When tetragonal FrSr₂F₅ [I4/mmm] is calculated with r2SCAN+SOC, the formation energy from the elements is -3.72 eV per atom.
When tetragonal LaInAl₃ [I4mm] is calculated with LDA, the formation energy from the elements is -0.33 eV per atom.
When K2HgSe [Fm-3m] is calculated with r2SCAN, the formation energy from the elements is -0.93 eV per atom.
We ran r2SCAN on Pd5AuCu2 [I4/mmm] and found that its formation energy from the elements is -0.08 eV per atom.
We ran WC on tetragonal Mg₂SnGeAs₄ [I4̄] and found that its formation energy from the elements is -0.25 eV per atom.
We ran HSE06 on orthorhombic Hg₂Cd₃S₂Te₃ [Imm2] and found that its formation energy from the elements is -0.49 eV per atom.
We ran optB86b-vdW on hexagonal BaPt [P6₃/mmc] (remark: doubtful: it includes the strain energy of another functional's geometry) and found that its formation energy from the elements is -0.82 eV per atom.
When tetragonal MgS [P4₂/mnm] is calculated with HSE06, the formation energy from the elements is -1.56 eV per atom. Measurements on MgS (Fm-3m) find a formation enthalpy of -346 kJ/mol (298.15 K).
We ran PET-OMAD-S (machine-learned potential) on monoclinic Ga₄PAs₃ [Pm] and found that its formation energy from the elements is -0.33 eV per atom.
When ScRhZn3Cd [R3m] is calculated with mBEEF, the formation energy from the elements is -0.39 eV per atom.
When trigonal Cd₇ZnTe₈ [P3m1] is calculated with r2SCAN, the formation energy from the elements is -0.55 eV per atom.
When triclinic TaNbW₈Mo₂ [P1̄] is calculated with r2SCAN, the formation energy from the elements is -0.07 eV per atom.
We ran WC on rhombohedral K₂PbSe₂O₈ [R3̄m] (remark: doubtful: it includes the strain energy of another functional's geometry) and found that its formation energy from the elements is -1.22 eV per atom.
We ran PBEsol on tetragonal SrClI [P4/nmm] and found that its formation energy from the elements is -2.27 eV per atom.
We ran PET-OMat-S (machine-learned potential) on monoclinic Co₄Al₄SiGe [C2/m] and found that its formation energy from the elements is -0.48 eV per atom.
We ran PET-OMAD-S (machine-learned potential) on tetragonal V₅RuSi₂ [P4̄m2] and found that its formation energy from the elements is -0.59 eV per atom.